Simulation summary

Crystal  Symmetry  Case  Method  Remark  Result
Al2Rh4FeMn  P4/mmm  -  TM  -  density of states within about 0.4 eV of the Fermi level 0.369 states/eV per atom; spin polarisation near the Fermi level -0.74 %; largest spin moment on one atom 3.656 μB
Al7Ga5  C2/m  neutral vacant Al site (Va_Al) (next to 8 Al and 4 Ga), 36-atom cell  HSE06  -  density of states within about 0.4 eV of the Fermi level 0.331 states/eV per atom
RuCoP2  P2_1/m  neutral antisite P on the Ru sublattice (P_Ru), 32-atom cell  HSE03  -  density of states within about 0.4 eV of the Fermi level 0.348 states/eV per atom
Zn4Au3Ba2Ge  P-4m2  neutral antisite Au on the Zn sublattice (Au_Zn) (site 1 of 3), 30-atom cell  HISS  -  density of states within about 0.4 eV of the Fermi level 0.344 states/eV per atom
UNCl  P4/nmm  Se replacing Cl (Se_Cl), 25% Se  r2SCAN  doubtful: the cell isn't fully relaxed  density of states within about 0.4 eV of the Fermi level 0.712 states/eV per atom; spin polarisation near the Fermi level 99.79 %; net spin moment of the cell 7 μB; largest spin moment on one atom 1.915 μB
Pt2CoFe5  I4/mmm  -  SOGGA  -  density of states within about 0.4 eV of the Fermi level 1.148 states/eV per atom; spin polarisation near the Fermi level -30.51 %; largest spin moment on one atom 2.614 μB
MgYScAl  F-43m  neutral Mg vacancy, 32-atom cell  r2SCAN-L  -  density of states within about 0.4 eV of the Fermi level 0.709 states/eV per atom
Al6Ni2CoRu3  I4/mmm  neutral vacant Ni site (Va_Ni), 24-atom cell  LDA  -  density of states within about 0.4 eV of the Fermi level 0.312 states/eV per atom
RuTi2Sr3O9  Cmmm  vanadium replacing Ti, 1 in 4  LDA  -  density of states within about 0.4 eV of the Fermi level 0.261 states/eV per atom; spin polarisation near the Fermi level -5.33 %; net spin moment of the cell 0.997 μB; largest spin moment on one atom 0.356 μB
MgLa2Ni4Ge3  P-4m2  -  HISS  -  density of states within about 0.4 eV of the Fermi level 0.452 states/eV per atom
NbMoCo4  R-3m  neutral Co vacancy (site 1 of 3), 36-atom cell  r2SCAN  -  density of states within about 0.4 eV of the Fermi level 1.093 states/eV per atom; spin polarisation near the Fermi level -15.70 %; net spin moment of the cell 44.43 μB; largest spin moment on one atom 1.899 μB
InCu8Mg3  Cm  neutral vacant Mg site (Va_Mg) (next to 12 Cu, 1 In and 3 Mg), 36-atom cell  HSE06  -  density of states within about 0.4 eV of the Fermi level 0.306 states/eV per atom
Al4Pt3TiY2  P-4m2  neutral antisite Y on the Pt sublattice (Y_Pt) (5-fold site), 30-atom cell  r2SCAN+D3(BJ)-ATM  -  density of states within about 0.4 eV of the Fermi level 0.561 states/eV per atom
La3CSb  Pm-3m  -  r2SCAN+SOC  -  density of states within about 0.4 eV of the Fermi level 0.679 states/eV per atom
HfTa3V8  P3m1  neutral V-on-Ta antisite (next to 1 Hf, 3 Ta and 12 V), 36-atom cell  SOGGA  -  density of states within about 0.4 eV of the Fermi level 1.256 states/eV per atom
Pd9TaSb2  P4/mmm  Zn replacing Pd (Zn_Pd) (site 1 of 4), 11.1% Zn  HSE06  -  density of states within about 0.4 eV of the Fermi level 0.504 states/eV per atom
Pb6S5  C2/m  -  HSE03  -  density of states within about 0.4 eV of the Fermi level 0.151 states/eV per atom
Sc4Pt2PdCu  R-3m  -  r2SCAN  -  density of states within about 0.4 eV of the Fermi level 0.594 states/eV per atom
V12SnGe3  Pmmm  Al substituting for Ge (site 2 of 2), 1 in 6  r2SCAN  -  density of states within about 0.4 eV of the Fermi level 1.179 states/eV per atom
Ge2SbSe3  P-1  neutral Ge vacancy (3-fold site), 36-atom cell  r2SCAN+rVV10  -  density of states within about 0.4 eV of the Fermi level 0.260 states/eV per atom
SnGe  R3m  Ga replacing Sn (Ga_Sn) (site 1 of 4), 1 in 16  PBEsol  -  density of states within about 0.4 eV of the Fermi level 0.142 states/eV per atom
MoMnIr2  P4/mmm  neutral Mo-on-Mn antisite, 32-atom cell  PBEsol  -  density of states within about 0.4 eV of the Fermi level 0.692 states/eV per atom; spin polarisation near the Fermi level -5.86 %; net spin moment of the cell 8.125 μB; largest spin moment on one atom 1.797 μB
RuMo3N4  P-6m2  Nb replacing Mo (Nb_Mo) (site 1 of 4), 5.56% Nb  HSE06  doubtful: the cells may differ in a second way, such as a distortion that only some of them made, so their differences needn't come from the stated change  density of states within about 0.4 eV of the Fermi level 0.385 states/eV per atom
ZrSc15Pt8Zn4  R3m  -  BEEF-vdW  -  density of states within about 0.4 eV of the Fermi level 0.806 states/eV per atom
WNbTa2C3  R3m  -  r2SCAN+SOC  -  density of states within about 0.4 eV of the Fermi level 0.349 states/eV per atom
Sn7Ru2La3  P2/m  Sb replacing Sn (Sb_Sn) (site 3 of 4), 1 in 14  HISS  -  density of states within about 0.4 eV of the Fermi level 0.455 states/eV per atom
Pt5YMg4  P4/mmm  neutral vacant Pt site (Va_Pt) (site 1 of 3), 40-atom cell  rVV10  -  density of states within about 0.4 eV of the Fermi level 0.334 states/eV per atom
Pd2PtF9  P321  -  r2SCAN  -  density of states within about 0.4 eV of the Fermi level 0.320 states/eV per atom
CaAg6Ga4  P-6m2  -  LDA (VWN)  -  density of states within about 0.4 eV of the Fermi level 0.352 states/eV per atom
HfMn3Pt12  P4/mmm  -  r2SCAN  -  density of states within about 0.4 eV of the Fermi level 0.639 states/eV per atom; spin polarisation near the Fermi level 17.08 %; largest spin moment on one atom 4.183 μB
Al6CuRu3  C2  Mn replacing Cu (Mn_Cu), 1 in 4  BEEF-vdW  -  density of states within about 0.4 eV of the Fermi level 0.363 states/eV per atom
eta-Cu2Ti4O  -  B replacing O (B_O), 1 in 4  PBEsol  -  density of states within about 0.4 eV of the Fermi level 0.941 states/eV per atom; spin polarisation near the Fermi level -2.09 %; net spin moment of the cell 2.538 μB; largest spin moment on one atom 0.120 μB